Calculated properties

Task: estimate the DD-RSH-CAM result for the sodium interstitial (Na_{i}) in 2H-tungsten diselenide (remark: a lower state may be missing; this method missed its lab check).
Answer: most positive stable charge 1 e and lowest charge state that is stable 0.00 e

Q: What does HSE06 hybrid DFT give for Mo on Al's site in Al7BN8 (Cm) (an ordered alloy, on the 4b site with 4 N neighbours at a mean 1.90 Å) (remark: a further charge may be stable)?
A: The most positive stable charge is 3 e.

Task: estimate the DD-RSH-CAM result for the carbon interstitial (C_{i}) in w-indium nitride (remark: a further charge may be stable; a lower state may be missing; this method missed its lab check).
Answer: most positive stable charge 4 e and lowest charge state that is stable 0.00 e

Task: estimate the r2SCAN with HSE06 band edges result for a niobium substitutional on silicon (Nb_{Si}) in zinc-blende Ge0.5Si0.5 (remark: a charge may not be stable).
Answer: most positive stable charge 1 e

Q: What does HSE06 hybrid DFT give for a molybdenum substitutional on zirconium (Mo_{Zr}) in tetragonal zirconia?
A: The most positive stable charge is 2 e and the lowest charge state that is stable is -2 e.

Task: estimate the HSE06 hybrid DFT result for a tungsten substitutional on hafnium (W_{Hf}) in ordered Hf0.5Zr0.5O2 (P-1) (an ordered alloy).
Answer: most positive stable charge 2 e

Task: estimate the DD-RSH-CAM result for an indium substitutional on molybdenum (In_{Mo}) in rhombohedral molybdenum disulfide (remark: this method missed its lab check).
Answer: most positive stable charge 0.00 e

Q: What does HSE06 hybrid DFT give for interstitial O in zinc-blende GaAs (F-43m) (remark: a lower state may be missing; a further charge may be stable; a charge may not be stable; this method missed its lab check)?
A: The most positive stable charge is 0.00 e and the lowest charge state that is stable is -2 e.

Q: What does DD-RSH-CAM give for a tin substitutional on aluminum (Sn_{Al}) in ordered In0.125Al0.875N (Cm) (an ordered alloy, on the 2a site with 4 N neighbours at a mean 1.91 Å) (remark: a lower state may be missing; a further charge may be stable; this method missed its lab check)?
A: The most positive stable charge is 1 e and the lowest charge state that is stable is -1 e.

Q: What does r2SCAN with HSE06 band edges give for H on O's site in B-Ta2O5 (C2/c) (on the 8f site with 2 Ta neighbours at a mean 1.92 Å) (remark: a further charge may be stable; this method missed its lab check)?
A: The most positive stable charge is 1 e and the lowest charge state that is stable is 0.00 e.

Q: What does r2SCAN with HSE06 band edges give for a rhodium substitutional on indium (Rh_{In}) in bixbyite indium oxide (Ia-3) (on the 8a site with 6 O neighbours at a mean 2.18 Å) (remark: the carriers may be the host's own; a charge may not be stable; a further charge may be stable)?
A: The most positive stable charge is 3 e.

Task: estimate the r2SCAN with HSE06 band edges result for interstitial N in 4H-SiC (P63mc) (remark: a lower state may be missing; a charge may not be stable).
Answer: most positive stable charge 2 e

Q: What does DD-RSH-CAM give for Rh on Si's site in β-Si3N4 (P63/m)?
A: The most positive stable charge is 1 e.

Q: What does DD-RSH-CAM give for a boron substitutional on fluorine (B_{F}) in rhombohedral yttrium oxyfluoride?
A: The most positive stable charge is 4 e.

Q: What does HSE06 hybrid DFT give for interstitial Ru in Cu2O (Pn-3m) (remark: a lower state may be missing; the guest may have taken a host atom's site; a further charge may be stable; this method missed its lab check)?
A: The most positive stable charge is 1 e and the lowest charge state that is stable is 0.00 e.

Task: estimate the r2SCAN+rVV10 with HSE06 band edges result for a germanium substitutional on antimony (Ge_{Sb}) in alpha-antimony telluride (remark: this method missed its lab check).
Answer: most positive stable charge 0.00 e and lowest charge state that is stable -1 e

Task: estimate the r2SCAN with HSE06 band edges result for a tantalum substitutional on zinc (Ta_{Zn}) in zinc-blende ZnSe (F-43m) (remark: a further charge may be stable).
Answer: most positive stable charge 3 e and lowest charge state that is stable 0.00 e

Q: What does HSE06 hybrid DFT give for the chromium interstitial (Cr_{i}) in monoclinic hafnium oxide (remark: a lower state may be missing; this method missed its lab check)?
A: The most positive stable charge is 4 e and the lowest charge state that is stable is -1 e.

Task: estimate the DD-RSH-CAM result for the chlorine interstitial (Cl_{i}) in magnesium oxide (MgO) (Fm-3m) (remark: a lower state may be missing; the guest may have taken a host atom's site; a further charge may be stable; this method missed its lab check).
Answer: most positive stable charge 1 e

Q: What does HSE06 hybrid DFT give for a tin substitutional on tellurium (Sn_{Te}) in cubic zinc telluride?
A: The most positive stable charge is 1 e and the lowest charge state that is stable is -2 e.

Q: What does HSE06 hybrid DFT give for the gold interstitial (Au_{i}) in C-type yttrium oxide (remark: a lower state may be missing; the carriers may be the host's own; a charge may not be stable; a further charge may be stable; this method missed its lab check)?
A: The most positive stable charge is 5 e.

Task: estimate the r2SCAN with HSE06 band edges result for Mo on Ti's site in cubic SrTiO3 (Pm-3m) (remark: a further charge may be stable).
Answer: most positive stable charge 2 e and lowest charge state that is stable -1 e

Task: estimate the DD-RSH-CAM result for an antimony substitutional on gallium (Sb_{Ga}) in monoclinic gallium oxide (on the 4i site with 6 O neighbours at a mean 2.00 Å) (remark: a further charge may be stable).
Answer: most positive stable charge 2 e and lowest charge state that is stable 0.00 e

Q: What does HSE06 hybrid DFT give for S on Ge's site in GeSi3 (P-4m2) (an ordered alloy) (remark: a further charge may be stable; this method missed its lab check)?
A: The most positive stable charge is 2 e and the lowest charge state that is stable is 0.00 e.